| Crystal | Symmetry | System | Method | Remark | Result |
|---|---|---|---|---|---|
| monoclinic LaPtGe$_{3}$ | P2/m | (110) slab, thickness t = 12.0 Å | r2SCAN+SOC | - | work function 3.73 eV |
| monoclinic SnGe$_{11}$Si$_{2}$ | Cm | neutral missing germanium atom (site 9 of 11), 42-site supercell, all Δμ = 0 relative to the elemental phases | LDA | doubtful: it includes the strain energy of another functional's geometry | formation enthalpy 2.42 eV |
| cubic HfIrCoIn | F$\bar{4}$3m | rhodium substitutional on cobalt, on 1 of 8 sublattice sites | r2SCAN | - | electronic density of states near the Fermi level (within about 0.4 eV) 0.295 states/eV per atom; spin polarisation near the Fermi level 62.36 %; net magnetic moment of the simulation cell (spin only) 8.325 μB; largest atomic spin magnetic moment 1.556 μB |
| TiTaCu | P4/nmm | - | PBEsol | - | minimum optical phonon frequency ω$_{min}$ at the Γ point (imaginary modes negative) 100.7 cm⁻¹ |